harmonic transition-state theory on optB88-vdW//rev-vdW-DF2 predicts that the reaction AlBr* + H* → Al* + HBr* on Al-terminated Al3Ta(110) (remark: the same calculation in rev-vdW-DF2 missed its lab check on barriers; the surface itself rearranges; only an estimate, as no saddle converged) has a 200 °C forward rate constant per site at unit coverages, log10(k/s⁻¹) of 1.7, a 300 °C forward rate constant per site at unit coverages, log10(k/s⁻¹) of 4.0 and a 400 °C forward rate constant per site at unit coverages, log10(k/s⁻¹) of 5.6. DD-PBE0 predicts that N on O's site in amorphous In-Zn oxide (In:Zn = 5:1) (at an O site originally bonded to Zn at 2.07 Å, In at 2.16 Å, In at 2.19 Å, In at 2.33 Å) (remark: a learned potential made the glass; not checked against measurements, and a related check on crystals missed; one site in one model) has a reaction energy for filling the oxygen vacancy with ½N₂ (charge state 0 → -1, Fermi level at the CBM, negative if favorable) of 0.21 eV and a reaction energy for filling the oxygen vacancy with ½N₂ (charge state +2 → -1, Fermi level at the CBM, negative if favorable) of 1.41 eV. ωB97M-V//ωB97X-D3(BJ) gives the gas-phase ion-pair formation e⁻ + Al(EtCp)Me2 → AlMe2⁺ + EtCp⁻ + e⁻ (remark: not checked against measurements) a thermochemical reaction threshold ΔE(0 K) of 7.82 eV. PBEsol on r²SCAN geometries predicts that interstitially incorporated V in amorphous Ti₄₂C₁₇N₄₁ (initially placed in the largest voids and relaxed, averaged over sites) (remark: the same calculation in r2SCAN missed its lab check; a learned potential made the glass; single hops understate the barrier to diffusion) has a min Em (single hop) of 1.24 eV and an E_sol at the saddle point of the easiest hop, referenced to bulk V of 0.13 eV. HSE06+rVV10 on r²SCAN+rVV10 geometries gives free-standing pristine h-BN monolayer with one V adatom (remark: not checked against measurements; assumes that the spin changes freely) an energy barrier for passing through the monolayer from the landing site of 5.50 eV. r²SCAN+rVV10//rev-vdW-DF2 predicts that the reaction Ti(N(CH3)2)* → Ti* + N(CH3)2* on Si-terminated C49-TiSi2(021) (axes a < c < b) (remark: this method puts whole depositions too far uphill) has a ΔE_rxn (species adsorbed separately) of 0.20 eV. transition-state theory on r²SCAN+rVV10 predicts that RuO4 adsorbed on a full inhibitor layer of trimethylamine (bound by NMe3 → C3H8N* + ½ H2; 3.2 per nm²) on clean Ru(0001) (cell footprint 1.57 nm², gas pressure set to 10 Pa) (remark: not checked against measurements; with estimated vibrations) has a log10 of the equilibrium site occupancy (fraction of sites) by the intact molecule at 250 °C, neglecting reactions of 0.0. rev-vdW-DF2 gives the Si-terminated NiSi₂(111) surface with one Si atom at 1.4 Å depth replaced by Ti (remark: this method missed its lab check on pure metals) a reaction energy ΔE for host + Ti(s) → Ti-substituted host + Si(s) of -0.19 eV and a segregation energy ΔE_seg referenced to a like site 4.6 Å beneath the surface (negative values favour this site) of 0.38 eV.